| Crystal | Space group | Case | Functional | Remark | Result |
|---|---|---|---|---|---|
| bare bixbyite In2O3(111) | - | top In atom (originally bonded to 5 O) carrying 3 Cl and 2 PEt3 (the surface has 3 H on its O atoms), 1.78 nm² cell | r²SCAN+rVV10 | a state may be metastable | q_Bader(In) 1.52 e; Q_Bader(ligands, total) -1.45 e; outward displacement of the In atom 2.60 Å; d_min(In–surface) 2.15 Å; number of unbroken bonds between the In atom and the surface 1 |
| gaseous ZrF4(OMe2)⁻ | - | doublet, anion of: (dimethyl ether)tetrafluorozirconium | ωB97X-D3(BJ) | the ion is at best metastable | largest angle subtended at Zr by F and O 155 deg |
| a single Mo adatom on Ru(0001) with Sn in a quarter of its top layer | - | - | DFT (PBEsol) | the added element's arrangement is assumed | shortest interatomic distance to Ru at the top of the lowest hopping barrier 2.14 Å; adatom height at the transition state of the easiest hop, relative to the clean surface's outermost atom 1.26 Å; Bader charge at the transition state for the most favourable hop 0.37 e; magnitude of the adatom's Hirshfeld spin moment at the transition state of the lowest-barrier hop 0.00 μ_B |
| a shorted capacitor of tetragonal (P4mm) BaTiO3 (001) between Pt(001) electrodes | - | 17 cation planes thick, ending in BaO, at -3% biaxial strain, fcc Pt strained to fit the film, single domain | r²SCAN+rVV10 | not checked against measurements | bulk value of the average out-of-plane cation–anion polar shift 0.24 Å |
| CF adsorbed on Si0.5Ge0.5(100)-(2×1), with one H on each dimer atom | - | coverage 0.82 per nm², reacted: CHF (with H from the surface, on Ge and Si) | r²SCAN+rVV10 | one random arrangement of the alloy | nonlocal vdW term of the adsorption energy -0.13 eV |
| Mo atom inserted into amorphous Zn₂SiO₄ | - | for q = +1, averaged over cells with only the lowest-energy site of each counted | r2SCAN meta-GGA | a learned potential made the glass; an electronic state is unsure | net Bader charge of Mo 1.91 e; M_tot 3 μ_B |
| a-Si₃N₄ slab terminated by NH₂ (4.3 nm⁻²) and NH (4.3 nm⁻²) | - | reaction NH2* + PhSH → SPh* + NH3 (PhSH = benzenethiol), surface cell area 1.16 nm² | optB88-vdW//r²SCAN+rVV10 | not checked against measurements; its edge-sharing tetrahedra may be unusually reactive; one patch of a glass that a learned potential made; the slab has a lower form | reaction energy from the separated reactants to the adsorbed products -0.46 eV; ΔEr for non-interacting reactants going to non-interacting products -0.26 eV; reaction energy for desorption of the gaseous product 0.20 eV |
| a-InGaZnO (In:Ga:Zn = 1:1:2) | - | Ga atom (bonded to 4 O; 3.38 Å from the defect) at interstitial H (charge -1; as a hydroxyl; nearest metals Ga at 2.4 Å, In at 2.7 Å, In at 2.8 Å, Zn at 3.0 Å and In at 3.0 Å) | r2SCAN meta-GGA | such values missed their lab check; a learned potential made the glass; it may ionize in a larger cell; metals trap two of the electrons, and in HSE06 such forms are almost never as stable as charge +1; includes a lasting rearrangement of the glass | ⁷¹Ga NMR quadrupolar coupling parameter C_Q 11.6 MHz; quadrupole asymmetry parameter η 0.88 |
| layered hexagonal phase of GaN with a lanthanum cation fraction of 16.7%, constrained to stay flat | - | epitaxial constraint: wurtzite-phase (0001), biaxial strain -2%, single quasirandom configuration, Ga₄₀La₈N₄₈ | r2SCAN meta-GGA | not checked against measurements | a-axis lattice parameter 3.255 Å; unit-cell edge c 6.183 Å |
| AlRu | Pm-3m | Oᵢ migration | PBEsol + harmonic transition-state theory on rescaled r²SCAN geometries and vibrations | not checked against measurements | common logarithm of the diffusion constant in m² s⁻¹ at 100 °C -26.5; common logarithm of the diffusion constant in m² s⁻¹ at 400 °C -17.4; common logarithm of the diffusion constant in m² s⁻¹ at 800 °C -13.3; activation energy for diffusion from the Arrhenius slope at 400 °C 1.50 eV; log10 of the diffusion pre-exponential factor D0 (m²/s) at 400 °C -6.2 |
| the aqueous cleavage of the Si-O bond of Si(OSiH3)2(OH)-OH (a cluster model of SiO2) by HF with H3O⁺ | - | 3 further explicit waters, etchant at 1 mol/L, its parts already together, associative path | PBE0-D3(BJ)/SMD//B3LYP-D4 | this method missed its lab check | ΔGRC relative to isolated reactants (T = 25 °C) 20.9 kJ/mol; free energy of TS1 (Si–F formation with H transfer) relative to the isolated reactants at 25 °C 73.2 kJ/mol; Gibbs free energy of the first intermediate (adduct) relative to the separated reactants at 25 °C 50.1 kJ/mol; ΔG of the second intermediate vs. separated reactants (adduct, 25 °C) 40.5 kJ/mol; relative free energy ΔG of the adduct INT3 at 25 °C with the separated reactants as reference 44.2 kJ/mol; Gibbs free energy of the fourth intermediate (adduct) relative to the separated reactants at 25 °C 27.8 kJ/mol |
| SiH(NMe2)3 adsorbed on amorphous SiO2 with 4.1 Si-CH3 per nm² | - | adsorbed without dissociation, 0.69/nm² | ωB97M-V//r²SCAN+rVV10 | not checked against measurements; one small patch, and a learned potential made the glass | adsorption energy E_ads (negative = exothermic) -0.75 eV |
| AlN with an amorphous structure | - | one Ar atom, at the bottleneck of one cell, in a ring of 5 Al and 5 N atoms, centered 1.34 Å from the nearest atom of the unperturbed glass, shortest contact Ar–Al 2.21 Å | r²SCAN+rVV10 | a learned potential made the glass; bonds of the glass change; a lower path may be missing | jump length across the barrier 3.4 Å; maximum displacement of any glass atom between the initial and final states of the hop 0.9 Å; Em of that single hop from its higher-energy site (coarser settings) 1.74 eV; activation energy for that single hop out of the deeper well (coarser computational settings) 1.95 eV |
| polar dissociation of an isolated OsOCl₄ molecule to OsCl₄⁺ and O⁻ by electron impact | - | - | ωB97M-V//ωB97X-D3(BJ) | not checked against measurements | thermodynamic threshold energy at 0 K 12.12 eV |
| a free-standing (-101) film of 8 cation layers cut from monoclinic (P21/c) HfO2 | - | with 2 H2O taken up on each face per 35 Å² cell | r²SCAN on r²SCAN+rVV10 geometries | not checked against measurements | energy measured from the monoclinic (P21/c) bulk and a reservoir of free H₂O at 0 K 33.2 meV per cation |
| Langmuir–Hinshelwood step SiH₄* + F* → SiH₃* + HF* on the (110) surface of Mo precovered with 10.7 F per nm² | - | supercell area of 1.12 nm² | rev-vdW-DF2 | this method missed its lab check on clean surfaces' barriers; the layer rearranges into a higher form than its reference, and a lower one may exist; an adsorbed state may be short-lived; it may split as it lands; the layer has a lower arrangement that the search missed; the barrier may be too high, as the path starts above the reactants' lowest state; only an estimate, as no saddle converged | ETS − EIS, with the reactants adsorbed separately as the initial state 1.72 eV |
| H₂O adsorbate on a clean amorphous InGaZnO₄ substrate | - | adsorbed without dissociation, 0.86/nm² | r²SCAN+rVV10 | not checked against measurements; one small patch, and a learned potential made the glass; at best metastable, as a reacted form is lower in r2SCAN+rVV10 | adsorption energy E_ads (negative = exothermic) -1.45 eV |
| the aqueous cleavage of the Si-N bond of SiCl(OH)2-NHSiH3 (a cluster model of nitride with leftover Cl) by HF | - | 3 further explicit waters, etchant at 1 mol/L, associative path | PBE0-D3(BJ)/SMD//B3LYP-D4 | this method missed its lab check; the change with temperature is unreliable; ωB97M-V's Si-N barriers are far below those from measured etch rates | log10(k_Eyring/s⁻¹) per bond at 80 °C with 1 mol/L etchant 4.7 |
| gas-phase reaction SiEt(NMe2)3 → Si(NMe2)3 + Et | - | - | a collision-limit estimate on ωB97M(2)//PBE0-D3(BJ) | not checked against measurements | upper limit of log10 k∞ (k∞ in s⁻¹) at 200 °C -20.5; upper limit of log10 k∞ (k∞ in s⁻¹) at 300 °C -13.4; upper limit of log10 k∞ (k∞ in s⁻¹) at 400 °C -8.3 |
| gaseous OsI4 | - | name: osmium tetraiodide | r²SCAN-D4//ωB97X-D3(BJ) | not checked against measurements; probably a little low, as the bonds to iodine come out too short | EA_v 2.51 eV; vertical detachment energy of the anion 3.61 eV |
| amorphous WO3 with 4.1 OH per nm² (a model of tungsten's native oxide) | - | reaction C2H5O* → C2H4 + O* + H* at a full inhibitor layer of ethanol (bound by EtOH + OH* → C2H5O* + H2O; 3.4 per nm²), 1.46 nm² cell | HSE06-D3(BJ)//r²SCAN+rVV10 | r2SCAN+rVV10 missed its lab check on layers' densities and losses; a lower path may exist; may be too low, as electrons probably enter the slab's coarsely sampled conduction band; one patch of a glass that a learned potential made | reaction barrier 1.92 eV |
| isolated neutral Be–V atom pair | - | lowest state found, φ defined by V(r) = (Z_1Z_2e²/4πε_0r)φ(r) | scalar-relativistic r²SCAN | not checked against measurements; r2SCAN's free V atom has a configuration that isn't the lowest in CCSD(T) | screening function at r = 2 Å -0.00103 |
| amorphous indium zinc oxide with an atomic In:Zn ratio of 1:3 | - | In atom (bonded to 6 O; to 5 O without the defect; 2.62 Å from the defect) at interstitial H (charge -1; as a hydroxyl; nearest metals Zn at 2.2 Å, Zn at 2.3 Å, In at 2.5 Å, In at 2.6 Å and In at 2.6 Å) | HSE06 on r²SCAN geometries | such values missed their lab check, which had only other elements; a learned potential made the glass; it may ionize in a larger cell; metals trap two of the electrons, and in HSE06 such forms are almost never as stable as charge +1; includes a lasting rearrangement of the glass | ¹¹⁵In quadrupolar coupling constant C_Q 156 MHz |
| (100)-oriented orthorhombic HfO₂ on amorphous SiO₂ | - | Si atom (bonded to 5 O at 1.66 to 1.82 Å; bonded to the added O; 3.4 Å into the amorphous SiO2 from the interface) at interstitial O (charge -2; 4.1 Å into the amorphous SiO2 from the interface) in a stack | PBEsol ΔSCF on HSE06 geometries | atoms' shifts narrowly missed their lab check; one small model of the interface; atoms move off their sites; the frozen core made Si's shifts 12% too large in test molecules; not converged with the cell's size | Si 2p core-electron binding energy shift (ΔCEBE), zeroed at the interior average of the amorphous SiO₂ film without the defect -1.52 eV; initial-state term of the Si 2p XPS chemical shift, measured from the mean peak position within the amorphous SiO₂ layer of the model without the defect -1.24 eV |